First-principles data

- adsorbate-free amorphous HfO2, ligand transfer O* + SiF4 → O-SiF3* + F*, which hands F to a top Hf atom (originally bonded to 5 O), 1.19 nm² surface cell: r2SCAN+rVV10 (remark: not checked against measurements; one patch of a glass that a learned potential made) reaction energy relative to the separated reactants -2.57 eV, best-site reaction energy, ΔEr, with the separated reactants as the zero of energy -3.00 eV